compound  symmetry  case  method  remark  result
quartz (SiO2)  P3221, no. 154  Al_Si-Hf_Si pair, charge 0, spin 1/2, about C1 symmetry, nucleus: Si with 4 O at 1.60 to 1.62 Å, 5.46 Å from the atom with the most spin  PBEsol on HSE06 geometries  HSE06, which gave the structure, may spread the hole too far; the isotropic part lacks core polarization  isotropic ²⁹Si hyperfine coupling a 1.36 MHz; axial ²⁹Si hyperfine coupling b (A∥ = a + 2b) -0.33 MHz
the aqueous equilibrium [RuO(OH)4] + C2H5NO2 ⇌ [RuO3(C2H5NO2)(H2O)] + H2O  -  ligand, in any protonation state: glycinate  ωB97M-V/C-PCM//B3LYP-D4 with no outer waters  not checked against measurements, and ωB97M-V/SMD's mean absolute error on binding constants is 9.3 log units  log10 of the equilibrium constant at 25 °C 0.0
amorphous ternary oxide containing gallium and zinc in a mole ratio of 1 to 5  -  Zn atom (bonded to 4 O; 3.87 Å from the defect) at interstitial H (charge -1; as a hydroxyl; nearest metals Zn at 2.3 Å, Zn at 2.3 Å, Zn at 2.4 Å, Zn at 2.4 Å and Zn at 2.5 Å)  LAK on r2SCAN geometries  such values missed their lab check; a learned potential made the glass; it may ionize in a larger cell; metals trap two of the electrons, and in HSE06 such forms are almost never as stable as charge +1; includes a lasting rearrangement of the glass  quadrupole coupling C_Q of ⁶⁷Zn 31.0 MHz
4H-SiC  P63mc  P on C's site next to interstitial C, on the hexagonal site of C, net spin 0 μB at charge +1 and 1 μB at charge 0  HSE  may be a broken-symmetry spin state; it has rearranged away from the named sites; such energies were too low in their lab check  vertical emission energy if radiative (electron capture at charge +1) 0.42 eV; vertical photoionization energy (electron release from charge 0) 2.21 eV; vertical emission energy if radiative (hole capture at charge 0) 0.93 eV; vertical photoionization energy (hole release from charge +1) 2.72 eV
Cd-substituted perovskite BaTiO3 (1 Cd on Ba sites per 8 formula units)  -  stress-free, space group Amm2, pseudocubic axes a ≤ b ≤ c  GGA-PBEsol  the same calculation in r2SCAN+rVV10 missed its lab check; functionals give different space groups; the cell is polar, so this may be a frozen ferroelectric's response  soft-mode frequency along a 30 cm-1; soft-mode frequency along b 45 cm-1; soft-mode frequency along c 45 cm-1; soft-mode share of the ionic permittivity along a 0.97; soft-mode share of the ionic permittivity along b 0.23; soft-mode share of the ionic permittivity along c 0.23
substoichiometric polar Pca2_1 ZrO2 with uncompensated oxygen vacancies occupying 3.12% of the O sublattice  -  (001) film at 0% biaxial strain, Zr32O62 cell, uniform polarization reversal with the polar and spacer layers swapping roles  r2SCAN+rVV10  not checked against measurements  switching barrier 45.5 meV per formula unit; energy of the reversed state relative to the start, with the dopants left in place 14.0 meV per formula unit; spontaneous polarization (half the charge switched along c) 54.9 μC/cm²
second transition state in the aqueous cleavage of the Ge-N bond of GeF3-NHGe(OH)3 (a cluster model of the oxidised surface of a nitride of Ge) by water  -  3 further explicit waters, in pure water, associative path; at this point: H transfer  B3LYP-D4/C-PCM  -  Ge-N distance (bond to the leaving group) 1.816 Å; magnitude of the imaginary frequency 375 cm-1
β-Ga2O3  C2/m  Na on Ga's site, on the Ga site with 6 O neighbours at a mean 2.00 Å, net spin 0 μB at charge 0 and 1 μB at charge -1  DD-r2SCAN  a lower electronic state was found; one vibration describes it poorly; the host also self-traps holes; from an extrapolated curve; such barriers missed their lab check, and real ones can be far lower  Marcus capture barrier (hole capture at charge -1) 0.28 eV
InGaZnO4:Tl (R3m, 11.1% substitution on the Zn site, [Tl] = 1.4×10²¹ cm⁻³)  -  crystal with Ga and Zn in separate layers, periodic array of neutral dopants, at the undoped r2SCAN lattice, no spin-orbit coupling  r²SCAN  not checked against measurements  shift of the valence band edge on doping (aligned at the host's cores) -0.101 eV; spectral weight kept by the valence band edge 92 %; share of the valence band edge on Tl 0.7 %; shift of the conduction band edge on doping (aligned at the host's cores) -0.296 eV; spectral weight kept by the conduction band edge 90 %; share of the conduction band edge on Tl 10 %
amorphous ternary oxide containing indium and zinc in a mole ratio of 2 to 1  -  O atom (bonded to 4 In; 3.02 Å from the defect) at an O vacancy (charge +2; the missing O was bonded to 3 In and 1 Zn; nearest metals In at 2.3 Å, In at 2.3 Å, In at 2.6 Å, Zn at 2.7 Å and In at 3.3 Å)  r²SCAN  not checked against measurements; a learned potential made the glass; includes a lasting rearrangement of the glass; without the cell's charged background, about 0.2 eV higher per unit of positive charge; with the core hole its sign may differ  initial-state O 1s binding-energy shift (relative to its element's mean in the defect-free film) -0.02 eV; initial-state O 1s binding-energy shift (relative to the same atom without the defect) 0.20 eV
Ga vacancy near the interface of SiO2 on polar Al0.25Ga0.75N  -  0.8 Å into the Al0.25Ga0.75N from interface 1, the metal face, (0001), of Al0.25Ga0.75N against SiO2, at a site bonded to 3 N + 1 O  r²SCAN  one site in one model; includes a wider rearrangement of the stack; not converged with the cell's size; the same calculation in HSE06 missed its lab check  transition level above valence band of Al0.25Ga0.75N (-2/-3) 2.23 eV
CoCp(CO)2 adsorbed on Si-terminated CoSi2(111) precovered with 5.4 CH3 per nm²  -  1.49 nm² cell  rev-vdW-DF2  this method missed its lab check on clean surfaces; the surface itself rearranges  adsorption energy (negative if bound) -1.20 eV; change in adsorption energy from the clean surface (positive if weaker) 0.12 eV
amorphous ZrSiO4 with one added Zn atom  -  charge +1, mean over cells' lowest sites  r²SCAN  this method missed its lab check; a learned potential made the glass; charge or spin leaves the guest in some cells  distance from Zn to its nearest atom 1.98 Å
CH3OH* → CH3* + OH* on the Si-terminated HfSi(210) surface (b < c < a)  -  -  harmonic transition-state theory on rev-vdW-DF2  this method missed its lab check on barriers  log10 of the forward rate constant in s⁻¹ (200 °C) 1.4; log10 of the forward rate constant in s⁻¹ (300 °C) 3.7; log10 of the forward rate constant in s⁻¹ (400 °C) 5.3; log10 of the backward rate constant in s⁻¹ (300 °C, per site at unit coverages) -4.3; log10 of the reaction probability per collision from the gas (300 °C) -2.8
hydroxylated anatase TiO2(001), with 4.7 terminal OH per nm²  -  C atom (in C11H19O2Ti; bonded to 3 H and C; 4.4 Å above the adsorbate-free surface's top heavy atom; one of 3 alike) of the adsorbed product of the step O-Ti(C5Me5)(OMe)2* + H2O → O-Ti(C5Me5)(OH)(OMe)* + MeOH (earlier: Ti(C5Me5)(OMe)3 binds at O-H and loses OMe as MeOH), coverage 0.78 per nm²  HSE06 ΔSCF on r2SCAN+rVV10 geometries  not checked against measurements; the real surface's full reconstruction is left out; the product may have lower forms  core-level C 1s binding-energy shift (relative to C bonded to 3 H and C in gaseous Ti(C5Me5)(OMe)3) 0.96 eV
the reaction Al(CH3)F2* → AlF2* + CH3* on Al-terminated NiAl(100)  -  -  harmonic transition-state theory on optB88-vdW//rev-vdW-DF2  the same calculation in rev-vdW-DF2 missed its lab check on barriers  log10 of the forward rate constant in s⁻¹ (200 °C) 5.8; log10 of the forward rate constant in s⁻¹ (300 °C) 7.0; log10 of the forward rate constant in s⁻¹ (400 °C) 7.7; log10 of the backward rate constant in s⁻¹ (300 °C, per site at unit coverages) 7.8; log10 of the reaction probability per collision from the gas (300 °C) 0.0
ordered In0.25Al0.75P  P-43m, no. 215  Zn_i center, an ordered alloy, with the pure elements as reservoirs  HSE  a lower state may be missing; not checked against measurements  formation energy with Fermi level in mid gap 1.85 eV; most stable charge with Fermi level in mid gap 2 e; formation energy with Fermi level at valence band top (charge +2) -0.55 eV; formation energy with Fermi level at valence band top (charge +1) 1.18 eV; formation energy with Fermi level at valence band top (charge 0) 3.07 eV
gaseous NbBr  -  name: niobium monobromide  G0W0@ωB97X-D3(BJ)//ωB97X-D3(BJ)  not checked against measurements  binding energy of occupied level 1 (counted from the highest, with levels of like energy grouped) 7.3 eV; binding energy of occupied level 2 (counted from the highest, with levels of like energy grouped) 7.3 eV; binding energy of occupied level 3 (counted from the highest, with levels of like energy grouped) 7.7 eV; binding energy of occupied level 4 (counted from the highest, with levels of like energy grouped) 7.9 eV; binding energy of occupied level 5 (counted from the highest, with levels of like energy grouped) 10.3 eV; binding energy of occupied level 6 (counted from the highest, with levels of like energy grouped) 10.6 eV
wurtzite GaN  P63mc  interstitial Au, charge 0, spin 1/2, about C1 symmetry, nucleus: Ga with 4 N at 1.93 to 1.95 Å, 4.92 Å from the atom with the most spin  r2SCAN on HSE06 geometries  -  quadrupole coupling eQVzz/h of ⁶⁹Ga 2.74 MHz; net spin on the atom (in its Voronoi cell) 0.011 electrons
amorphous ternary oxide containing indium and zinc in a mole ratio of 1 to 2  -  O atom (neighbours Zn at 1.91 Å (which has 4 O), Zn at 1.96 Å (4 O), Zn at 2.00 Å (4 O), In at 2.18 Å (5 O)), defect-free, quenched sample 1, 1 eV broadening, energy scale calibrated to ZnO's measured peak  r2SCAN with a full core hole  such values missed their lab check; a learned potential made the glass  onset of the O K-edge absorption (where the cross-section reaches 0.25 Mb) 532.01 eV; centroid of the O K-edge absorption (over 528 to 548 eV) 538.62 eV; peak energy of the O K-edge absorption (1st of 2 peaks) 534.7 eV; peak energy of the O K-edge absorption (2nd of 2 peaks) 536.9 eV
amorphous InGaZnO4 generated with a cooling rate of 3 K/ps  -  O atom (bonded to 1 In, 2 Ga and 1 Zn; 2.79 Å from the defect) at an O vacancy with one H 4.4 Å away (charge +1; as H on metal; the missing O was bonded to 2 Ga and 1 Zn; the metals nearest to the vacant site are Ga at 1.8 Å, Ga at 2.0 Å, Zn at 2.7 Å, Zn at 2.9 Å and Zn at 3.2 Å)  r²SCAN  not checked against measurements; a learned potential made the glass; without the cell's charged background, about 0.2 eV higher per unit of positive charge; with the core hole its sign may differ  initial-state O 1s binding-energy shift (relative to its element's mean in the defect-free film) 0.44 eV; initial-state O 1s binding-energy shift (relative to the same atom without the defect) 0.46 eV
gas-phase ligand exchange Rh(EtCp)(cod) + AlH3 → RhH(cod) + AlH2(EtCp)  -  cod: 1,5-cyclooctadiene  PBE0-D3(BJ)//ωB97X-D3(BJ)  not checked against measurements; one step's saddle wasn't found in DFT  transition-state enthalpy at 298 K (relative to the separated reactants, singlet path, step 1 of 2) 4.2 kJ/mol
AlN(10-10) (clean surface)  -  N atom (in H3N2; bonded to H and N, and to Al of the surface) of the adsorbed product of the step N2H4 → NHNH2* + H* (N2H4 dissociates at a bond to H), coverage 1.08 per nm²  HSE06 ΔSCF on r2SCAN+rVV10 geometries  not checked against measurements; the product may have lower forms  core-level N 1s binding-energy shift (relative to N bonded to 2 H and N in gaseous N2H4) -2.40 eV
gaseous GaCl(NMe2)2  -  name: chlorobis(dimethylamido)gallium  binary-encounter-Bethe (BEB) theory on G0W0 levels//ωB97X-D3(BJ)  this method missed its lab check  peak total electron-impact ionization cross section 23.2 Å²